LDA gives AlAsBSb (Pmm2) a volume of 20.0 A^3/atom.

CHGNet 0.3.0 (machine-learned potential) predicts that O3SrZr (Cmcm) (-2.25% biaxial strain parallel to (001)) has a total energy per atom referenced to zero strain of 10.41 meV/atom and an average in-plane normal stress (+ tensile, − compressive) of -5.189 GPa.

PBEsol predicts that CoFe3Ni8 (Pmmm) has a lattice parameter a of 3.474 angstrom, a lattice constant b of 3.513 angstrom, a length of lattice vector c of 10.41 angstrom, a crystal density of 9.093 g/cm^3, a nearest-neighbor distance averaged over all atoms of 2.452 angstrom and a minimum distance from Co to its nearest neighbors of 2.441 angstrom.

PBEsol gives CsPbIBr2 (P4/mmm) (on the lattice of CsPbICl2) a calculated band gap of 0.64 eV.

PBEsol gives ReS8TaW2 (P-6m2) an electronic density of states near the Fermi level (within about 0.4 eV) of 0.374 states/eV per atom, a spin polarization near EF of 9.47 % and a largest local magnetic moment (spin contribution) of 0.343 μ_B.

r²SCAN gives BrIK6O2 (P4/mmm) a conduction-band effective mass of 0.37 mₑ.

PBE gives a 2D sheet of AlCl3 a lattice parameter a of 6.021 angstrom, a nearest-neighbor distance averaged over all atoms of 2.346 angstrom and a thickness t measured between outermost atomic centres of 2.682 angstrom.

RPBE predicts that CrMoS6 (Fm-3m) (remark: doubtful: it includes the strain energy of another functional's geometry) has a formation enthalpy of 0.17 eV atom⁻¹.